Calculated properties

* double perovskite strontium aluminum tantalate: PBE density 6.57 g/cc, E_coh 6.41 eV atom⁻¹
* CoZrBr6 in P-31c: r2SCAN+U density 4.20 g/cc, energy relative to competing phases 4 meV/atom